Calculated properties

## ZrSnC2 (P-4m2)
PBE+SOC results
me*: 0.31 mₑ

## YScInN3 (P-3m1)
DFT-PBE results
me*: 0.31 mₑ

## Mg3SSeTe (P3m1), at 0.5 GPa
DFT-PBE results
me*: 0.21 mₑ

## Na2MgSe2 (Ibam), +2.4% uniaxial strain along [001]
PBEsol+D3(BJ) results
me*: 0.21 mₑ

## AuCuIn2O4 (C2/m), -1.6% uniaxial strain along [100]
vdW-DF results
me*: 0.54 mₑ

## GaB4N5 (R3m), +2% biaxial strain in the (10-10) plane, other dimensions held
DFT (r2SCAN) results
remark: doubtful
me*: 0.50 mₑ

## Pb2MoO5 (C2/m), -2% uniaxial strain along [010]
DFT (r2SCAN) results
me*: 1.00 mₑ

## Cd4Zn2S3Se3 (P3m1)
DFT (LDA) results
me*: 0.06 mₑ

## rhombohedral BTO, +3% biaxial strain in the (0001) plane, other dimensions held
WC results
me*: 2.10 mₑ
experiment: BaTiO3 (P4mm): electron mass = 6.5 m_e (n-type)

## alpha-silicon nitride, +0.8% biaxial strain in the (0001) plane
DFT (LDA) results
me*: 0.70 mₑ
experiment: Si3N4 (amorphous): electron mass = 0.5 m_e (film, approximate value)

## MgSnO2 (Imma), -3.6% uniaxial strain along [010], other dimensions held
r²SCAN+D3(BJ) results
remark: doubtful
me*: 0.92 mₑ

## Li2PbO2 (C2/c)
SCAN results
me*: 0.64 mₑ

## ordered Mg0.375Zn0.625Se (Pm)
DFT-PBE results
me*: 0.13 mₑ

## Al2GaBAs4 (P-42m), +2.4% biaxial strain in the (001) plane, other dimensions held
r²SCAN+rVV10 results
me*: 0.21 mₑ

## 3C-silicon carbide, +2% uniaxial strain along [110]
DFT-PBEsol results
me*: 0.30 mₑ
experiment: unstrained SiC (zincblende, F-43m): electron mass = 0.31 m_e

## cubic perovskite barium zirconate
DFT-PBE results
me*: 0.50 mₑ